* TaWGe$_{2}$Si$_{2}$ (100) surface (space group C2/m), d$_{slab}$ = 4.1 Å: PBE density of states within about 0.2 eV of the Fermi level 0.875 states/eV per atom
* ZnSiBi$_{2}$ (space group R3m): PBE density of states within about 0.2 eV of the Fermi level 0.265 states/eV per atom, mean Fermi velocity 4.931 10⁵ m/s
* WMo (space group Cmmm), (010) surface, 6.7 Å film: PBE (remark: doubtful) density of states within about 0.2 eV of the Fermi level 1.083 states/eV per atom
* Pd$_{2}$GeSi (010) surface (space group P2$_{1}$/m), d$_{slab}$ = 7.0 Å: r2SCAN (remark: doubtful) density of states within about 0.2 eV of the Fermi level 0.384 states/eV per atom
* B20 PtAl (space group P213): PBE density of states within about 0.2 eV of the Fermi level 0.167 states/eV per atom
* VMnP (100) surface (space group P4/nmm), d$_{slab}$ = 3.5 Å: PBE density of states within about 0.2 eV of the Fermi level 1.155 states/eV per atom, spin polarisation near the Fermi level -13.40 %, largest spin moment on one atom 3.258 μB
* Au$_{4}$Al (10$\bar{1}$1) surface (space group R$\bar{3}$m), d$_{slab}$ = 7.7 Å: PBEsol (remark: doubtful) density of states within about 0.2 eV of the Fermi level 0.302 states/eV per atom
* WC-type WN: PBEsol density of states within about 0.2 eV of the Fermi level 0.496 states/eV per atom, mean Fermi velocity 7.239 10⁵ m/s
* CrB-type CaSi (space group Cmcm), (001) surface, 7.8 Å film: PBE density of states within about 0.2 eV of the Fermi level 0.502 states/eV per atom
* LuIn$_{3}$ (space group Pm$\bar{3}$m): LDA density of states within about 0.2 eV of the Fermi level 0.421 states/eV per atom
* MnCoSi (010) surface (space group Pnma), d$_{slab}$ = 7.1 Å: r2SCAN density of states within about 0.2 eV of the Fermi level 0.497 states/eV per atom, spin polarisation near the Fermi level -20.50 %, largest spin moment on one atom 3.548 μB
* IrAl3 (space group P63/mmc), (11-20) surface, 6.4 Å film: PBEsol density of states within about 0.2 eV of the Fermi level 0.350 states/eV per atom